Simulation summary

compound & symmetry & case & theory & remark & result \\
\hline
WMo & Fd-3m, No. 227 & vacancy-mediated molybdenum self-diffusion, path: the easiest & r2SCAN on a learned potential's paths & - & barrier height for migration 1.59 eV \\
rhombohedral yttrium oxyfluoride & - & migration of the titanium interstitial, doubly positive, unpaired electrons: 2 & HSE06 & 1 of the search's elastic bands or relaxations gave no result, which could hide a lower path; r2SCAN's barrier changed by +0.44 eV from the smaller supercell to the larger, so it may not be converged in the cell's size; In r2SCAN the search met a form with two or more host atoms on other elements' sites, 3.8 eV under the path's top & E_mig within the (0 0 1) plane 4.47 eV \\
BN & - & Au migration by the interstitial mechanism, zinc-blende, charge -1 & RPA+ on r2SCAN's orbitals & this method missed its lab check & activation energy for 3D migration 5.66 eV \\
hexagonal lanthana & - & migration of the iron interstitial, triply positive, unpaired electrons: 5 & HSE06 & The lowest form's or the saddle's largest moves, in the smaller cell and then in HSE06, add up to over 0.8 Å, so HSE06's value is less sure & E_mig within the (0 0 1) plane 1.01 eV \\